Calculated properties

intermetallic YPt₄In₆ (I4̄2m, no. 121) was studied in DFT-r2SCAN, where its C11 equals 195 GPa, its C12 equals 61.8 GPa, its C13 equals 69.0 GPa, its C33 equals 204 GPa, its C44 equals 49.2 GPa and its C66 equals 39.1 GPa. Within DFT-r2SCAN, intermetallic ScZr₃Zn₈ (R3m, no. 160) is found to have a shear modulus G of 68.4 GPa, an E of 169 GPa, a Poisson's ratio (μ) of 0.24, a density of 7.03 g/cm³, an inverse volume compressibility of 107 GPa and an elastic anisotropy index Aᵁ of 0.01. Ba6CuAg (P-31c) was studied in DFT-r2SCAN (remark: metallic, and in good metals electrons carry most of the heat), where its electronic thermal conductivity LσT at 300 K (Wiedemann–Franz) equals 4.4 W m-1 K-1, its bulk modulus divided by modulus of rigidity equals 1.78, its speed of longitudinal sound waves equals 2.23 km/s, its shear-wave speed cs equals 1.26 km/s, its average sound speed v_avg equals 1.40 km/s, its T_Debye equals 111 K and its minimal lattice thermal conductivity (k_min) equals 0.19 W m-1 K-1. Within DFT-r2SCAN, Sc2Ru3Al2 (C2/m) is found to have a reflectance at 450 nm of 50 %, a reflectance at 550 nm of 54 %, a reflectance at 633 nm of 55 % and a reflectance at 650 nm of 55 %. Ba₃WO₅Cl₂ (Cmcm, no. 63) was studied in r²SCAN shifted to the HSE06 gap, where its refractive index along the a axis at 589 nm equals 1.88, its RI at 589 nm (along b) equals 1.85 and its RI at 589 nm (along c) equals 1.89. Within DFT-r2SCAN, HfPd6Zn5 (Cmmm) is found to have a CIE L* of 78, a CIELAB a* of -1, a CIE 1976 b* coordinate of 3 and a chroma in the CIE L*a*b* colour space of 3. Within DFT-r2SCAN, ZrZn2Al5 (I4/mmm) is found to have a width of the hyperbolic region of 0.00 eV and an average interband ε₂ between 800 and 2500 nm of 60. intermetallic YCo₃ (R3̄m, no. 166) was studied in DFT-r2SCAN, where its magnetic moment equals 0.0 μ_B/atom. Experiment gives YCo3 (phase not stated) a saturation moment per atom of 0.38 μB (4.2 K, crystalline compound). Dy₇Ir₂Te₂ (dysprosium iridium telluride) (Imm2, no. 44) was studied in DFT-r2SCAN, where its average volume per atom equals 27 Å3/atom. Within DFT-r2SCAN, Sc₅SiSe₄ (I4/m, no. 87) is found to have an ε1 at 633 nm of 5.6 and an ε2 at 633 nm of 5.7. Within DFT-r2SCAN, intermetallic Sr₂ZnGa₂ (C2/m, no. 12) is found to have a C11 of 60.0 GPa, a C12 of 30.1 GPa, a C13 of 15.0 GPa, a C22 of 69.8 GPa, a C23 of 21.0 GPa and a C33 of 76.8 GPa. KLiCeO3 (P21/m) was studied in DFT-r2SCAN, where its VB1–VB2 splitting equals 0.00 eV. intermetallic Ca₈In₂Bi (C2/m, no. 12) was studied in DFT-r2SCAN (remark: metallic, and in good metals electrons carry most of the heat), where its bulk modulus divided by modulus of rigidity equals 1.81, its speed of longitudinal sound waves equals 3.59 km/s, its shear-wave speed cs equals 2.02 km/s, its average sound speed v_avg equals 2.25 km/s, its T_Debye equals 207 K and its minimal lattice thermal conductivity (k_min) equals 0.40 W m-1 K-1. intermetallic BaLaAu₄ (I4̄m2, no. 119) was studied in DFT-r2SCAN, where its average QTAIM charge of Ba equals 1.35 e, its average QTAIM charge of La equals 1.73 e and its average QTAIM charge of Au equals -0.77 e. intermetallic Ba₂Pt₉Al₁₆ (Immm, no. 71) was studied in DFT-r2SCAN, where its CIE L* equals 77, its CIELAB a* equals 4, its CIE 1976 b* coordinate equals 10 and its chroma in the CIE L*a*b* colour space equals 11. CSO₃ClF₃ (P2₁/c, no. 14) was studied in r²SCAN+SOC, where its valence-band spin splitting equals 0.00 meV, its valence-band linear Rashba/Dresselhaus spin-splitting coefficient equals 0.00 eV Å, its spin-orbit-induced spin splitting in the conduction band equals 0.00 meV and its coefficient α of the linear-in-k spin splitting in the conduction band equals 0.00 eV Å.